full matrix elements in PBEsol, on HSE06's bands predicts that AlSb (space group F-43m, #216) (carriers: holes) has a full-matrix-element hole mobility of 540 cm2/V·s.

full matrix elements in PBEsol, on HSE06's bands gives Be$_{3}$Te$_{4}$Zn (space group I-42m, #121) (carriers: holes) a full-matrix-element hole mobility of 280 cm2/V·s.

full matrix elements in PBEsol, on HSE06's bands gives Be$_{3}$MgTe$_{4}$ (space group I-42m, #121) (carriers: holes) a full-matrix-element hole mobility of 210 cm2/V·s.